With DFT (r2SCAN), we obtain for MnIrPt (P4mm) a modulus of elasticity in shear of 124 GPa and an E of 316 GPa.